DFT results

We ran r²SCAN+rVV10 on a 5-atom Mn cluster on α-cristobalite SiO2(101) with 4.9 single silanols per nm² (lowest form found, unreacted with the surface) (remark: this method missed its lab check; rests on an intact structure that is metastable against reacting with the surface; its magnetic state differs between methods) and found that its binding energy per atom against isolated adatoms (positive if bound) is 1.01 eV, its energy to detach one atom as an isolated adatom is 1.60 eV, its binding energy per atom against free atoms (positive if bound) is 1.45 eV and its energy to split into adsorbed clusters of 3 and 2 atoms is 2.82 eV.